Relaxed structures from a DFT study of an O vacancy near the interface of SiO2 on the polar faces of 4H-SiC

They can include metastable forms and reference structures, such as a clean host or a free molecule. Learned potentials proposed many of the starting structures, and made any amorphous part.

A reaction's end (C91H10O62Si120), relaxed in r2SCAN:
283
Lattice="11.0972 0 0 -0.4268 11.089 0 -0.8096 0.6209 25.9901" pbc="T T T"
C 4.073 4.603 0.507
C 6.179 6.87 0.627
C 3.188 7.622 0.625
C 8.351 9.069 0.603
C 8.019 1.07 0.704
C 4.966 1.636 0.679
C 0.976 5.329 0.714
C 10.917 0.188 0.799
C 1.923 2.406 0.779
C 10.03 3.12 0.825
C 7.065 3.905 0.77
C 9.191 6.103 0.808
C 0.217 8.322 0.785
C 5.349 9.825 0.75
C 2.36 10.57 0.773
Si 2.769 5.848 1.156
Si 7.09 10.339 1.209
Si 6.639 2.188 1.339
Si 3.658 2.896 1.262
Si 5.76 5.137 1.265
Si 7.877 7.367 1.288
Si 4.909 8.092 1.294
Si 1.928 8.829 1.345
Si 10.031 9.55 1.349
Si 1.516 0.69 1.411
Si 0.633 3.61 1.392
Si 8.753 4.361 1.41
Si -0.209 6.618 1.42
Si 4.079 11.042 1.371
Si 9.67 1.416 1.503
C 2.77 5.85 3.115
C 6.63 2.167 3.228
C 3.65 2.907 3.179
C 5.752 5.13 3.174
C 7.892 7.353 3.191
C 4.904 8.084 3.188
C 1.93 8.817 3.23
C 10.03 9.549 3.237
C 7.07 10.33 3.152
C 4.069 11.042 3.244
C 1.509 0.688 3.28
C 9.629 1.417 3.334
C 0.647 3.631 3.268
C 8.754 4.386 3.273
C -0.205 6.595 3.274
Si 6.208 0.442 3.846
Si 5.342 3.403 3.836
Si 2.368 4.138 3.827
Si 7.456 5.627 3.838
Si 4.471 6.356 3.805
Si 1.517 7.084 3.842
Si 6.615 8.594 3.81
Si 3.222 1.189 3.87
Si 0.24 1.916 3.925
Si 8.324 2.657 3.893
Si 10.467 4.867 3.89
Si 9.598 7.831 3.865
Si 3.635 9.314 3.857
Si 0.646 10.043 3.878
Si 8.753 10.773 3.882
C 6.196 0.431 5.744
C 5.338 3.397 5.739
C 2.366 4.138 5.737
C 7.459 5.619 5.734
C 4.473 6.357 5.715
C 1.512 7.085 5.74
C 6.609 8.584 5.718
C 3.211 1.184 5.767
C 0.224 1.913 5.797
C 8.318 2.65 5.771
C 10.463 4.867 5.768
C 9.601 7.825 5.754
C 3.629 9.314 5.753
C 0.642 10.043 5.772
C 8.745 10.771 5.767
Si 1.504 0.682 6.404
Si 9.599 1.411 6.384
Si 6.608 2.152 6.375
Si 3.637 2.907 6.387
Si 0.66 3.645 6.383
Si 8.745 4.381 6.368
Si 5.75 5.128 6.354
Si 2.783 5.858 6.378
Si -0.2 6.596 6.366
Si 7.882 7.347 6.354
Si 4.906 8.08 6.363
Si 1.928 8.81 6.385
Si 10.028 9.547 6.392
Si 7.037 10.292 6.388
Si 4.063 11.036 6.388
C 8.744 4.373 8.247
C 5.742 5.126 8.24
C -0.199 6.598 8.244
C 7.877 7.348 8.233
C 1.495 0.683 8.293
C 9.592 1.404 8.257
C 6.597 2.139 8.259
C 3.631 2.899 8.287
C 0.659 3.643 8.26
C 2.775 5.856 8.278
C 4.903 8.076 8.261
C 1.923 8.81 8.277
C 10.026 9.549 8.278
C 7.03 10.292 8.282
C 4.053 11.032 8.286
Si 7.006 3.872 8.839
Si 9.176 6.129 8.828
Si 7.888 0.93 8.916
Si 4.898 1.664 8.941
Si 1.925 2.415 8.926
Si 10.052 3.121 8.852
Si 4.049 4.622 8.919
Si 1.067 5.362 8.911
Si 6.179 6.844 8.888
Si 3.204 7.579 8.916
Si 0.212 8.315 8.901
Si 8.311 9.059 8.903
Si 5.325 9.795 8.922
Si 2.348 10.535 8.916
Si -0.65 11.279 8.909
C 10.058 3.106 10.714
C 6.993 3.859 10.692
C 9.171 6.13 10.678
C 7.886 0.932 10.829
C 1.917 2.42 10.832
C 4.047 4.62 10.828
C 1.06 5.354 10.822
C 6.176 6.84 10.788
C 3.203 7.578 10.824
C 0.203 8.307 10.793
C 8.305 9.055 10.8
C 5.319 9.793 10.829
C 2.337 10.534 10.805
C -0.659 11.284 10.802
C 4.889 1.66 10.872
Si 8.74 4.365 11.111
Si 1.481 0.685 11.414
Si 5.779 5.103 11.398
Si -0.249 6.572 11.403
Si 7.89 7.309 11.395
Si 1.906 8.809 11.424
Si 10.021 9.553 11.403
Si 7.029 10.289 11.448
Si 9.594 1.435 11.459
Si 6.614 2.173 11.458
Si 3.609 2.911 11.505
Si 0.611 3.632 11.459
Si 2.772 5.854 11.46
Si 4.91 8.069 11.47
Si 4.03 11.006 11.484
C 8.742 4.346 12.836
C 1.479 0.685 13.271
C 5.819 5.087 13.282
C -0.281 6.541 13.307
C 7.905 7.278 13.293
C 1.882 8.803 13.299
C 10.019 9.565 13.275
C 7.024 10.285 13.339
C 9.586 1.457 13.44
C 6.623 2.182 13.395
C 0.566 3.632 13.411
C 2.784 5.865 13.368
C 4.921 8.059 13.415
C 4.021 10.985 13.408
C 3.585 2.927 13.47
Si 7.64 5.445 13.812
Si 8.359 2.886 13.894
Si 10.199 4.8 13.862
Si 4.553 6.303 13.936
Si 1.423 7.08 13.905
Si 9.599 7.822 13.86
Si 0.621 10.052 13.891
Si 8.732 10.782 13.947
Si 6.169 0.431 13.975
Si 3.164 1.153 13.971
Si 0.226 1.881 13.998
Si 5.349 3.418 13.973
Si 2.244 4.2 14.049
Si 6.663 8.531 13.973
Si 3.558 9.219 14.044
C 8.724 4.413 15.162
H 1.262 7.158 15.351
O 9.538 7.951 15.493
O 0.669 10.217 15.537
O 6.042 0.422 15.591
O 2.951 1.034 15.603
O 5.503 3.624 15.608
O 4.771 6.161 15.569
O 6.983 8.564 15.608
O 8.733 10.517 15.581
O 0.421 1.667 15.661
O 1.968 4.48 15.665
O 3.325 8.929 15.661
Si 8.48 9.005 16.148
Si 1.522 0.552 16.225
H 8.705 4.453 16.248
Si 5.157 4.907 16.535
H 10.355 1.731 17.108
Si 2.365 5.116 17.112
O 2.416 6.733 17.113
Si 3.054 8.23 17.119
Si 6.177 0.732 17.156
O 7.402 1.765 17.338
O 3.846 4.547 17.413
O 4.834 1.441 17.741
O 6.233 5.278 17.677
O 8.729 8.931 17.719
O 4.505 8.163 17.817
O 1.196 11.504 17.826
O 6.032 10.391 17.881
O 9.968 1.5 17.963
O 2.049 9.095 18.05
O 1.458 4.559 18.334
Si 8.562 2.126 18.402
O 8.67 3.748 18.524
O 8.899 6.44 18.71
Si 5.542 9.055 18.662
Si 8.357 7.953 18.949
Si 1.433 10.311 18.925
Si 4.495 2.196 19.14
O 6.747 8.059 19.07
O 2.927 2.567 19.273
Si 5.82 5.024 19.266
O 5.42 3.47 19.415
Si 8.637 5.041 19.5
O 0.012 10 19.617
Si 1.812 3.662 19.657
H 4.77 5.922 19.736
O 8.122 1.434 19.8
O 4.82 9.545 20.011
O 0.448 2.962 20.193
O 7.163 5.207 20.152
O 2.449 10.645 20.16
O 4.913 1.144 20.284
O 9.039 8.524 20.284
O 9.711 4.804 20.677
Si 3.994 10.754 20.673
Si 10.066 9.655 20.802
O 2.369 4.59 20.893
Si 8.609 1.101 21.301
Si -0.593 3.539 21.314
O 9.196 10.923 21.297
O 9.473 2.395 21.793
O 1.041 6.648 21.796
O -0.214 9.011 22.048
O 7.269 0.84 22.197
Si 1.59 5.17 22.199
O 4.388 10.675 22.24
O 0.333 4.167 22.503
Si 0.17 7.62 22.753
Si 5.608 11.335 23.089
O 9.911 6.82 23.177
O 2.454 5.34 23.556
H 6.364 7.837 23.966
H 8.22 8.657 24.017
O 5.344 1.312 24.085
O 8.751 4.54 24.098
O 1.07 7.891 24.075
O 6.194 10.185 24.074
O 4.183 3.578 24.194
O 3.823 8.05 24.201
O 5.001 5.849 24.31
O 2.363 10.066 24.337
O 8.611 11.035 24.291
O 2.704 1.531 24.369
O 0.039 11.311 24.356
O 10.058 2.365 24.451
Si 9.533 5.935 24.465
Si 3.64 5.023 24.612
Si 5.218 7.394 24.733
Si 7.648 9.804 24.703
Si 4.154 2.114 24.802
Si 2.39 8.514 24.766
Si 10.192 0.832 24.941
Si 1.541 11.304 24.922
Si 8.854 3.247 25.084
O 7.565 2.181 25.306
O -0.156 5.711 25.283
O 8.454 6.785 25.341
H 4.491 10.449 25.647
H 1.039 3.032 25.674
H 6.303 4.516 25.666
H -0.599 8.895 25.678

A reaction's end (C91H10O62Si120), relaxed in HSE06:
283
Lattice="11.0972 0 0 -0.4268 11.089 0 -0.8096 0.6209 25.9901" pbc="T T T"
C 4.074 4.636 0.505
C 3.177 7.63 0.634
C 7.961 1.041 0.749
C 4.934 1.636 0.667
C 0.968 5.305 0.74
C 6.167 6.867 0.748
C 8.265 9.017 0.739
C 10.846 0.108 0.782
C 1.888 2.383 0.771
C 10.015 3.046 0.802
C 7.035 3.889 0.795
C 9.178 6.072 0.809
C 0.184 8.289 0.815
C 5.307 9.821 0.793
C 2.317 10.566 0.766
Si 3.631 2.902 1.242
Si 2.76 5.854 1.169
Si 5.741 5.132 1.307
Si 4.881 8.089 1.349
Si 1.899 8.821 1.348
Si 7.033 10.322 1.29
Si 1.456 0.662 1.39
Si 6.597 2.175 1.369
Si 0.607 3.578 1.396
Si 8.739 4.318 1.399
Si -0.226 6.587 1.446
Si 7.853 7.318 1.398
Si 9.978 9.495 1.391
Si 4.033 11.045 1.373
Si 9.632 1.36 1.513
C 2.752 5.843 3.126
C 3.621 2.9 3.169
C 5.729 5.11 3.208
C 4.877 8.076 3.231
C 1.906 8.806 3.237
C 7.034 10.312 3.206
C 1.468 0.669 3.268
C 9.602 1.387 3.345
C 6.594 2.151 3.251
C 0.62 3.61 3.272
C 8.737 4.358 3.271
C -0.226 6.572 3.297
C 7.879 7.317 3.267
C 10 9.519 3.272
C 4.034 11.037 3.251
Si 2.343 4.127 3.825
Si 4.449 6.342 3.829
Si 6.17 0.429 3.871
Si 3.185 1.18 3.861
Si 0.211 1.895 3.928
Si 8.299 2.633 3.898
Si 5.309 3.387 3.852
Si 10.446 4.844 3.899
Si 7.437 5.591 3.869
Si 1.498 7.072 3.852
Si 9.584 7.805 3.905
Si 6.59 8.572 3.85
Si 3.606 9.308 3.873
Si 0.619 10.026 3.886
Si 8.726 10.749 3.909
C 5.312 3.38 5.75
C 2.344 4.126 5.736
C 4.453 6.344 5.732
C 1.494 7.073 5.748
C 6.589 8.566 5.745
C 6.169 0.417 5.76
C 3.184 1.174 5.763
C 0.202 1.897 5.8
C 8.297 2.632 5.776
C 10.443 4.849 5.775
C 7.442 5.593 5.756
C 9.586 7.808 5.782
C 3.607 9.305 5.765
C 0.622 10.03 5.779
C 8.724 10.754 5.787
Si 1.482 0.669 6.406
Si 9.579 1.395 6.389
Si 6.585 2.138 6.381
Si 3.612 2.893 6.389
Si 0.641 3.629 6.383
Si 8.728 4.361 6.378
Si 5.728 5.111 6.365
Si 2.763 5.844 6.384
Si -0.214 6.578 6.375
Si 7.865 7.327 6.368
Si 4.883 8.067 6.375
Si 1.907 8.798 6.391
Si 10.012 9.532 6.404
Si 7.015 10.278 6.402
Si 4.036 11.027 6.394
C 5.725 5.114 8.246
C -0.21 6.583 8.248
C 7.862 7.334 8.241
C 1.48 0.672 8.294
C 9.577 1.392 8.259
C 6.581 2.128 8.262
C 3.614 2.887 8.286
C 0.646 3.63 8.259
C 8.732 4.358 8.253
C 2.759 5.843 8.28
C 4.886 8.066 8.268
C 1.907 8.798 8.281
C 10.012 9.537 8.286
C 7.014 10.282 8.29
C 4.034 11.023 8.289
Si 6.991 3.86 8.836
Si 9.163 6.117 8.826
Si 7.874 0.92 8.917
Si 4.882 1.654 8.941
Si 1.91 2.403 8.925
Si 10.041 3.107 8.85
Si 4.033 4.61 8.918
Si 1.054 5.347 8.912
Si 6.164 6.833 8.89
Si 3.189 7.567 8.917
Si 0.198 8.302 8.902
Si 8.296 9.048 8.905
Si 5.308 9.786 8.923
Si 2.332 10.524 8.916
Si -0.664 11.268 8.909
C 10.053 3.094 10.709
C 6.983 3.85 10.684
C 9.162 6.122 10.672
C 7.878 0.924 10.825
C 1.908 2.411 10.829
C 4.038 4.61 10.823
C 1.052 5.343 10.819
C 6.165 6.832 10.784
C 3.193 7.569 10.82
C 0.194 8.296 10.79
C 8.295 9.047 10.797
C 5.308 9.786 10.826
C 2.327 10.526 10.803
C -0.669 11.276 10.798
C 4.879 1.652 10.867
Si 8.732 4.356 11.09
Si 1.471 0.677 11.406
Si 6.605 2.166 11.449
Si 5.771 5.094 11.387
Si -0.258 6.562 11.395
Si 7.882 7.3 11.386
Si 1.896 8.8 11.416
Si 10.013 9.544 11.393
Si 7.02 10.281 11.439
Si 9.586 1.427 11.453
Si 3.6 2.903 11.499
Si 0.603 3.623 11.456
Si 2.764 5.845 11.452
Si 4.901 8.062 11.463
Si 4.021 11 11.48
C 8.738 4.339 12.813
C 1.474 0.679 13.261
C 5.817 5.082 13.265
C -0.286 6.531 13.294
C 7.9 7.269 13.28
C 1.877 8.797 13.289
C 10.015 9.558 13.26
C 7.019 10.281 13.326
C 9.581 1.453 13.426
C 6.62 2.18 13.378
C 0.562 3.627 13.406
C 2.784 5.859 13.355
C 4.918 8.056 13.403
C 4.019 10.982 13.402
C 3.581 2.923 13.459
Si 10.192 4.792 13.841
Si 7.638 5.436 13.789
Si 9.595 7.813 13.841
Si 8.355 2.882 13.87
Si 4.555 6.299 13.918
Si 1.42 7.072 13.89
Si 0.616 10.046 13.877
Si 8.728 10.774 13.927
Si 6.17 0.432 13.961
Si 3.159 1.148 13.959
Si 0.222 1.874 13.988
Si 5.348 3.416 13.956
Si 2.244 4.197 14.038
Si 6.664 8.527 13.958
Si 3.554 9.216 14.029
C 8.719 4.405 15.129
H 1.26 7.143 15.337
O 4.793 6.164 15.546
O 9.54 7.942 15.471
O 0.665 10.213 15.521
O 6.072 0.453 15.577
O 2.945 1.028 15.588
O 0.419 1.658 15.647
O 5.51 3.631 15.586
O 6.994 8.561 15.588
O 3.319 8.942 15.646
O 8.736 10.51 15.557
O 1.988 4.485 15.654
Si 8.49 9 16.122
Si 1.519 0.544 16.209
H 8.703 4.444 16.214
Si 5.182 4.916 16.512
Si 6.213 0.76 17.14
H 10.384 1.764 17.091
Si 2.394 5.137 17.088
O 2.435 6.751 17.081
Si 3.063 8.248 17.104
O 7.443 1.781 17.34
O 3.874 4.575 17.397
O 6.267 5.277 17.647
O 4.875 1.48 17.718
O 8.756 8.94 17.689
O 4.518 8.193 17.79
O 1.203 11.492 17.809
O 6.049 10.416 17.858
O 10.01 1.547 17.953
O 2.059 9.095 18.051
O 1.5 4.597 18.322
Si 8.602 2.155 18.401
O 8.711 3.776 18.532
Si 5.564 9.076 18.628
O 8.939 6.479 18.726
Si 8.381 7.989 18.935
Si 1.455 10.318 18.922
O 6.77 8.081 19.026
Si 4.536 2.227 19.118
Si 5.866 5.042 19.24
O 2.974 2.607 19.257
O 5.463 3.493 19.407
Si 8.685 5.073 19.503
Si 1.876 3.715 19.643
H 4.818 5.945 19.705
O 0.051 10.019 19.652
O 8.175 1.45 19.794
O 4.849 9.559 19.98
O 7.203 5.23 20.135
O 2.492 10.665 20.135
O 0.518 3.019 20.183
O 4.95 1.165 20.251
O 9.031 8.599 20.267
Si 4.037 10.776 20.64
O 9.769 4.853 20.674
Si 10.086 9.684 20.822
O 2.442 4.647 20.869
Si 8.671 1.157 21.297
Si -0.514 3.598 21.303
O 9.245 10.969 21.334
O 9.543 2.455 21.742
O 1.066 6.674 21.782
H 5.84 7.843 21.844
H 6.251 7.24 21.996
O -0.226 8.998 22.063
O 7.338 0.929 22.217
Si 1.681 5.227 22.185
O 4.475 10.702 22.193
O 0.432 4.203 22.494
Si 0.216 7.628 22.773
Si 5.613 11.48 23.056
O 9.973 6.808 23.233
O 2.597 5.463 23.499
O 5.242 1.482 23.92
O 1.191 7.915 24.039
O 8.828 4.465 24.139
O 6.144 10.459 24.177
O 9.726 2.002 24.335
O 4.226 3.707 24.26
O 3.988 8.235 24.311
O 2.375 10.134 24.344
O 2.632 1.608 24.387
O 5.132 6.059 24.352
O 8.671 10.33 24.403
O -0.016 11.25 24.359
Si 9.56 5.897 24.496
Si 3.755 5.191 24.611
Si 4.099 2.205 24.777
Si 2.474 8.581 24.774
Si 5.42 7.61 24.856
Si 7.268 9.532 24.862
Si 1.492 11.34 24.913
Si 9.6 11.595 24.911
Si 8.792 3.111 25.07
O -0.136 5.71 25.322
O 8.476 6.789 25.347
O 7.438 2.136 25.363
H 0.996 3.013 25.667
H 6.255 4.497 25.691
H -0.649 8.868 25.711
H 4.468 10.452 25.69

A reaction's end (C91H10O62Si120), relaxed in HSE06:
283
Lattice="11.0972 0 0 -0.4268 11.089 0 -0.8096 0.6209 25.9901" pbc="T T T"
C 4.065 4.601 0.52
C 6.169 6.868 0.648
C 3.177 7.62 0.644
C 8.341 9.07 0.622
C 8.017 1.073 0.719
C 4.966 1.633 0.694
C 0.967 5.327 0.727
C 10.911 0.187 0.821
C 1.918 2.402 0.799
C 10.025 3.118 0.85
C 7.059 3.904 0.788
C 9.186 6.103 0.816
C 0.21 8.322 0.806
C 5.345 9.824 0.768
C 2.356 10.569 0.794
Si 2.761 5.844 1.174
Si 7.086 10.343 1.23
Si 3.655 2.893 1.276
Si 5.752 5.134 1.28
Si 7.87 7.365 1.303
Si 4.9 8.091 1.31
Si 1.511 0.689 1.431
Si 6.636 2.187 1.359
Si 0.63 3.608 1.413
Si 8.747 4.362 1.427
Si -0.216 6.616 1.44
Si 1.921 8.828 1.365
Si 10.023 9.549 1.367
Si 4.075 11.041 1.388
Si 9.665 1.414 1.526
C 2.764 5.848 3.127
C 6.625 2.166 3.243
C 3.646 2.905 3.191
C 5.745 5.128 3.186
C 7.886 7.352 3.203
C 4.898 8.083 3.201
C 1.925 8.816 3.246
C 7.065 10.329 3.166
C 1.504 0.685 3.297
C 0.643 3.63 3.285
C 8.748 4.385 3.288
C -0.21 6.593 3.291
C 10.024 9.547 3.252
C 4.065 11.041 3.259
C 9.625 1.415 3.354
Si 5.337 3.402 3.847
Si 2.365 4.136 3.838
Si 7.45 5.626 3.848
Si 4.465 6.354 3.815
Si 6.609 8.593 3.82
Si 6.203 0.44 3.859
Si 3.218 1.187 3.882
Si 0.236 1.914 3.938
Si 8.319 2.656 3.905
Si 10.462 4.865 3.902
Si 1.512 7.082 3.853
Si 9.592 7.829 3.876
Si 3.63 9.313 3.869
Si 0.641 10.04 3.89
Si 8.747 10.77 3.896
C 5.333 3.394 5.746
C 2.362 4.136 5.743
C 7.454 5.617 5.74
C 4.468 6.356 5.721
C 1.508 7.083 5.747
C 6.604 8.582 5.724
C 6.192 0.428 5.752
C 3.207 1.182 5.775
C 0.22 1.91 5.807
C 8.313 2.648 5.78
C 10.459 4.864 5.776
C 9.596 7.823 5.761
C 3.624 9.313 5.761
C 0.637 10.04 5.78
C 8.74 10.768 5.776
Si 1.5 0.679 6.41
Si 9.594 1.408 6.388
Si 6.603 2.149 6.379
Si 3.633 2.904 6.393
Si 0.656 3.643 6.386
Si 8.74 4.379 6.372
Si 5.744 5.126 6.357
Si 2.778 5.856 6.383
Si -0.204 6.594 6.369
Si 7.877 7.345 6.357
Si 4.901 8.078 6.366
Si 1.923 8.807 6.39
Si 10.024 9.544 6.397
Si 7.032 10.289 6.393
Si 4.058 11.034 6.393
C 8.74 4.37 8.248
C 5.737 5.123 8.24
C -0.202 6.595 8.243
C 7.872 7.345 8.232
C 1.491 0.68 8.295
C 9.587 1.401 8.258
C 6.592 2.135 8.26
C 3.627 2.896 8.288
C 0.656 3.64 8.261
C 2.771 5.853 8.279
C 4.899 8.074 8.261
C 1.919 8.807 8.278
C 10.022 9.546 8.28
C 7.026 10.29 8.284
C 4.049 11.029 8.287
Si 10.049 3.116 8.847
Si 7 3.868 8.834
Si 9.172 6.127 8.821
Si 7.884 0.927 8.915
Si 4.894 1.66 8.942
Si 1.921 2.412 8.925
Si 4.045 4.619 8.917
Si 1.063 5.358 8.909
Si 6.175 6.841 8.886
Si 3.201 7.576 8.914
Si 0.208 8.312 8.899
Si 8.307 9.056 8.901
Si 5.321 9.792 8.921
Si 2.344 10.532 8.915
Si -0.654 11.276 8.907
C 10.057 3.1 10.706
C 6.987 3.854 10.683
C 9.168 6.128 10.668
C 7.883 0.929 10.824
C 1.914 2.417 10.827
C 4.044 4.616 10.822
C 1.057 5.35 10.815
C 6.172 6.837 10.781
C 3.2 7.574 10.818
C 0.2 8.302 10.787
C 8.3 9.052 10.794
C 5.315 9.789 10.824
C 2.334 10.531 10.801
C -0.663 11.281 10.796
C 4.885 1.656 10.868
Si 8.737 4.361 11.088
Si 1.477 0.682 11.404
Si 5.777 5.099 11.387
Si -0.253 6.568 11.393
Si 7.887 7.305 11.384
Si 1.903 8.805 11.415
Si 10.018 9.549 11.392
Si 7.025 10.286 11.439
Si 9.591 1.431 11.452
Si 6.61 2.17 11.45
Si 3.605 2.908 11.499
Si 0.607 3.628 11.452
Si 2.769 5.849 11.451
Si 4.906 8.065 11.462
Si 4.026 11.003 11.48
C 8.739 4.341 12.811
C 1.475 0.681 13.259
C 5.819 5.084 13.267
C -0.284 6.534 13.291
C 7.902 7.271 13.277
C 1.879 8.798 13.287
C 10.016 9.56 13.26
C 7.02 10.282 13.327
C 9.581 1.453 13.427
C 6.621 2.179 13.382
C 0.562 3.627 13.4
C 2.783 5.86 13.354
C 4.919 8.055 13.402
C 4.018 10.981 13.402
C 3.581 2.925 13.459
Si 10.194 4.794 13.839
Si 7.639 5.438 13.788
Si 9.597 7.815 13.84
Si 8.357 2.884 13.87
Si 4.552 6.298 13.919
Si 1.421 7.074 13.888
Si 0.617 10.047 13.874
Si 8.729 10.773 13.931
Si 6.167 0.43 13.965
Si 3.158 1.149 13.959
Si 0.222 1.875 13.986
Si 5.347 3.417 13.958
Si 2.24 4.198 14.036
Si 6.663 8.526 13.954
Si 3.554 9.213 14.033
C 8.722 4.409 15.128
H 1.26 7.147 15.335
O 4.773 6.155 15.549
O 9.537 7.939 15.47
O 0.664 10.213 15.517
O 6.047 0.435 15.581
O 2.94 1.029 15.587
O 0.414 1.657 15.646
O 5.503 3.627 15.588
O 1.962 4.482 15.649
O 6.986 8.553 15.584
O 3.32 8.921 15.648
O 8.732 10.501 15.561
Si 8.48 8.99 16.123
Si 1.514 0.543 16.207
H 8.706 4.447 16.213
Si 5.153 4.905 16.517
Si 6.173 0.734 17.148
H 10.349 1.743 17.094
Si 2.363 5.119 17.093
O 2.413 6.733 17.09
Si 3.046 8.23 17.106
O 7.404 1.752 17.343
O 3.842 4.549 17.39
O 4.836 1.45 17.732
O 6.222 5.269 17.664
O 8.723 8.909 17.692
O 4.489 8.174 17.817
O 1.191 11.486 17.807
O 6.012 10.392 17.867
O 9.971 1.521 17.953
O 2.034 9.083 18.036
O 1.465 4.571 18.323
Si 8.562 2.128 18.401
O 8.655 3.749 18.518
O 8.889 6.437 18.717
Si 5.534 9.059 18.656
Si 8.35 7.952 18.934
Si 1.431 10.301 18.913
Si 4.485 2.2 19.13
O 6.742 8.066 19.054
O 2.92 2.575 19.261
Si 5.807 5.022 19.251
O 5.404 3.472 19.411
Si 8.621 5.036 19.499
Si 1.813 3.676 19.646
O 0.019 9.997 19.623
H 4.759 5.925 19.719
O 8.139 1.435 19.8
O 4.83 9.551 20.011
O 7.146 5.205 20.141
O 2.457 10.632 20.14
O 0.448 2.98 20.176
O 4.898 1.147 20.271
O 9.032 8.535 20.261
O 9.689 4.788 20.677
Si 3.995 10.756 20.665
Si 10.064 9.648 20.796
O 2.368 4.599 20.885
Si 8.621 1.097 21.299
Si -0.591 3.537 21.304
O 9.198 10.914 21.296
O 9.494 2.381 21.789
O 1.041 6.642 21.812
O -0.232 8.986 22.041
O 7.28 0.844 22.196
Si 1.594 5.165 22.198
O 4.399 10.688 22.229
O 0.337 4.162 22.489
Si 0.165 7.611 22.764
Si 5.614 11.345 23.085
O 9.914 6.808 23.203
O 2.456 5.322 23.556
H 6.347 7.852 23.992
H 8.188 8.642 24.042
O 5.346 1.323 24.077
O 8.746 4.538 24.136
O 1.063 7.896 24.082
O 6.195 10.202 24.078
O 4.183 3.578 24.216
O 3.808 8.045 24.226
O 4.992 5.851 24.329
O 8.622 11.014 24.315
O 2.712 1.526 24.39
O 2.353 10.065 24.361
O 0.04 11.326 24.382
O 10.04 2.358 24.471
Si 9.531 5.931 24.492
Si 3.635 5.021 24.625
Si 7.636 9.803 24.721
Si 4.159 2.111 24.814
Si 5.203 7.394 24.756
Si 2.377 8.514 24.785
Si 1.539 11.307 24.945
Si 10.186 0.83 24.964
Si 8.847 3.241 25.113
O 7.563 2.174 25.345
O -0.164 5.714 25.315
O 8.459 6.786 25.366
H 1.031 3.024 25.695
H 6.295 4.515 25.685
H -0.604 8.895 25.701
H 4.49 10.45 25.665
